First-principles data

orthorhombic NbNiSi₃Ti (Amm2) by DFT-PBEsol => density of states within about 0.2 eV of the Fermi energy 0.615 states/eV per atom
In2PAs (P-4m2) by WC (remark: doubtful: it includes the strain energy of another functional's geometry) => ΔE relative to P3m1 -7.04 meV per atom
Zr4RuPd (P4/mmm) by PET-OMat-S (machine-learned potential) => volume per atom 20 Å3/atom
rhombohedral Al₄Ga₃P₆Sb (R3m) by PET-MAD-S 1.6 (machine-learned potential) => E_f -0.6 eV atom⁻¹
rhombohedral CGePb₂ (R3m), +0.75% strain applied along the [0001] axis by DFT-r2SCAN => mean strain normal to the load axis -0.193 %
tetragonal Bi₂CoLa₄ (I4/mmm) by HSE12 => volume per atom 32 Å3/atom
tetragonal Ge₂Mn₂U (I4/mmm) by AM05 => density of states within about 0.2 eV of the Fermi energy 1.686 states/eV per atom, spin polarization near EF 61.17 %, highest spin moment of any atom 1.887 μB
monoclinic Ba₂BiO₆Ta, +3% equibiaxial strain in (010) by DFT-HSE06 => largest Ba–ligand distance in the first coordination shell 2.949 Å, εzz (z normal to the (010) plane) -2.406 %
orthorhombic Mo₅Ta₃ (Imm2) by EAM (force field) => volume per atom 16 Å3/atom
orthorhombic NV₂Zr (Cmmm) by revTPSS => density of states within about 0.2 eV of the Fermi energy 1.030 states/eV per atom, average band velocity magnitude at EF 2.083 10⁵ m/s
hexagonal Mo₆P₄Zr (P6̄m2) by PBEsol+DMFT => highest long-lived on-site d-electron moment in the paramagnetic (PM) phase 0.153 μB, maximum short-time (τ = 0) d-shell moment 1.763 μB, QP mass enhancement 1.113
cubic LiSbF₆ (lithium hexafluoroantimonate) (Fm3̄m) by DFT-PBEsol => volume per atom 15 Å3/atom
CdScRhPt (F-43m) by WC => density of states within about 0.2 eV of the Fermi energy 0.537 states/eV per atom, average band velocity magnitude at EF 3.883 10⁵ m/s
rhombohedral Mg₂S₂Te₃Zn₃ (R3m) by MACE-MPA-0 (machine-learned potential) => E_f -0.7 eV atom⁻¹
tetragonal As₃GaIn₃P (P4/mmm) by PET-OMAD-S (machine-learned potential) => E_f 0.0 eV atom⁻¹
orthorhombic CdZrF₆ (cadmium hexafluorozirconate) (Cmme) by DFT-HSE06 => onset energy of strong light absorption (abs. coeff. 10/μm) 8.206 eV, reflectance at 589 nm 4.731 %, 589 nm refractive index 1.556, extinction coefficient at 589 nm 0.000, 193 nm refractive index 1.708, extinction coefficient at 193 nm 0.000
monoclinic C₂H₄Sb₄ (Cc) by HSE06+D3 => volume per atom 20 Å3/atom
SrNiPt3S5O3 (Cm) by DFT-PBEsol => volume per atom 19 Å3/atom
Heusler Co2MnGa (Fm-3m) by rVV10 => volume per atom 12 Å3/atom
orthorhombic As₂BGa₂P (Imm2), +3% equibiaxial strain in (001) by r²SCAN+D3(BJ) => directional harmonic mean hole mass ⟨1/mh*⟩⁻¹ 0.183 m_e, energy relative to the unstrained structure 16.94 meV per atom, half-trace of the in-plane stress tensor (compression negative) 4.713 GPa
SnHg4SeTe4 (I4/mmm) by DFT-r2SCAN => volume per atom 28 Å3/atom
tetragonal Nb₅Sn₂V (P4̄m2), +1.6% equibiaxial strain in (100) by DFT-r2SCAN => volume per atom 18 Å3/atom
Ag2ZnSnS4 (P-42m), P-42m order with 33% unlike pairs by DFT-r2SCAN => density ρ 4.664 g cm⁻³, average nearest-neighbor distance ⟨dNN⟩ 2.395 Å, a 5.945 Å, unit-cell parameter c 10.64 Å [experimental value: Ag2ZnSnS4 (pirquitasite, I-4): density = 4.822 g/cm³ (calculated from X-ray cell, X-ray diffraction)]
orthorhombic C₁₄H₈Se₂ (Pbca), pressure: 1 GPa by r²SCAN+D3(BJ) => average electron effective mass 2.02 m_e
hexagonal Al₃Hf₃PdRh₂ (P6̄2m), -2% equibiaxial strain in (0001) by DFT-PBEsol => density of states within about 0.2 eV of the Fermi energy 0.465 states/eV per atom, half-trace of the in-plane stress tensor (compression negative) -3.157 GPa
monoclinic S₄TeZr (P2/m) by r²SCAN+D3(BJ) => volume per atom 24 Å3/atom
monoclinic AlBGaSb₃ (Cm) by DFT (LDA) (remark: doubtful: the gap is so narrow that the bands may be crossed or inverted) => calculated minimum vertical band gap 0.421 eV
tetragonal AgLa₅S₈ (I4̄) by DFT-HSE06 => calculated band gap Eg 2.5 eV
tetragonal AuIn₃Zr₄ (P4/mmm) by DFT-HSE06 => density of states within about 0.2 eV of the Fermi energy 0.502 states/eV per atom, Hill-averaged shear modulus GH 55.40 GPa, Hill Young's modulus EH 142.1 GPa, c11 165.2 GPa, c12 80.21 GPa, c13 80.84 GPa
cubic O₆Sr₂TaZr (Fm3̄m) by vdW-DF3-opt2 => volume per atom 14 Å3/atom
orthorhombic AlNbO₄ (aluminum niobate) (P2₁2₁2), -1% equibiaxial strain in (100) by optPBE-vdW => calculated minimum vertical band gap 2.542 eV
tetragonal Mn₈PdRu₃ (P4/mmm) by DFT-PBEsol (remark: doubtful) => E_f 0.1 eV atom⁻¹